HSE06 (relaxed in HSE06) gives Cl on O's site in amorphous Ga2O3 (at an O site originally bonded to Ga at 1.86 Å, Ga at 1.86 Å, Ga at 1.89 Å) (remark: a learned potential made the glass; not checked against measurements; one site in one model; one of its charges may have a lower form; may include the glass's own relaxation; includes a lasting rearrangement of the glass) a (1+/1−) level's depth below the conduction band minimum of -0.17 eV.